First-principles data

MEAM (force field) run on PdNi in R-3m finished: mean atomic volume = 13.2 Å^3/atom
PBE run on AlIn₄GaSe₆, nanosheet finished: avg. NN distance r_NN = 2.558 angstrom, out-of-plane distance between the outermost atoms = 5.171 angstrom, a-axis length = 6.923 angstrom, mean In–neighbor distance (4 nearest neighbors) = 2.706 angstrom, mean Al–neighbor distance (4 nearest neighbors) = 2.491 angstrom
PET-OMat-S (machine-learned potential) run on trigonal IrCoNiSi₆ in P3m1, (112̄0) surface, 5.8 Å thick film finished: surface energy γ = 1.39 J/m^2
r2SCAN run on tetragonal Co₂NiSi₆ in I4/mmm, (100) surface, 5.7 Å thick film finished: mean density of states in a window of roughly ±0.2 eV centred on E_F = 0.497 states/eV per atom
PBEsol run on AlB2-type YB₂, (112̄0) surface, 9.8 Å thick film finished: surface energy γ = 2.30 J/m^2
MACE-MPA-0+D3(BJ) (machine-learned potential) run on InSb-I, substitutional Cd on the In site, 1/16 substitution finished: ΔE_sub = 0.17 eV
r²SCAN+D3(BJ) run on skippenite (Bi₂Se₂Te), nanosheet, 2-layer-thick film finished: ionization energy = 5.68 eV
PBEsol run on rock-salt SnSe in Fm-3m, neutral O interstitial, 32-atom cell finished: maximum displacement of a host atom from its unrelaxed position = 0.339 angstrom
rSCAN run on monoclinic TaAs₂ in C2/m, (100) surface, 12.3 Å thick film finished: workfunction = 4.95 eV
LDA run on cubic GaB₃P₄ in P4̄3m (remark: doubtful: it includes the strain energy of another functional's geometry) finished: E_form = -0.23 eV per atom
PBE run on orthorhombic BAlN₂ in Pmn2₁, (100) surface, 9.9 Å thick film finished: ionization energy = 5.12 eV
PBEsol run on orthorhombic MgCdF₄ in Cmmm finished: a-axis length = 6.963 angstrom, unit cell dimension b = 6.969 angstrom, lattice constant c = 3.241 angstrom, density ρ = 4.492 g/cc, avg. NN distance r_NN = 2.035 angstrom, shortest interatomic distance d_min = 1.966 angstrom
PBE0@PBE run on monoclinic CdHgZnTe₃ in C2 finished: theoretical bandgap energy = 1.55 eV
HSE06 run on rhombohedral ScGaAlInO₆ in R3 finished: theoretical bandgap energy = 5.07 eV
PBEsol run on tetragonal AgTa₂Sb₃ in P4̄m2, substitutional Mg on the Ag site, 1/4 substitution finished: mean density of states in a window of roughly ±0.4 eV centred on E_F = 0.481 states/eV per atom
LDA run on CaMoO4, (001) film, about 8 Å thick, with Se for the outermost O finished: theoretical E_g^dir = 0.925 eV